ordered Mg<sub>0.25</sub>Cd<sub>0.25</sub>Zn<sub>0.5</sub>Se (#156), neutral antisite magnesium on the cadmium sublattice, relative to the pure elements, supercell of 32 atoms by PET-MAD-S 1.6 (machine-learned potential) → ΔE<sub>f</sub> -1.48 eV
Hg<sub>2</sub>Zn<sub>5</sub>Te<sub>7</sub> (#160), neutral interstitial tellurium, relative to the pure elements, supercell of 42 atoms by PET-MAD-S 1.6 (machine-learned potential) → ΔE<sub>f</sub> 2.09 eV
Y<sub>2</sub>CuSe (#11), neutral interstitial yttrium, relative to the pure elements, supercell of 32 atoms by r2SCAN+SOC (remark: doubtful: it includes the strain energy of another functional's geometry) → ΔE<sub>f</sub> 3.74 eV
AuAg<sub>12</sub>Sn<sub>3</sub> (#38), neutral antisite tin on the silver sublattice (site 6 of 7), relative to the pure elements, supercell of 32 atoms by PBEsol → ΔE<sub>f</sub> 0.01 eV